1. Sb2Te2S (R-3m): r2SCAN+rVV10 electron effective mass m* 0.12 m0
2. AmBaKO4 (I4mm): r2SCAN electron effective mass m* 6.50 m0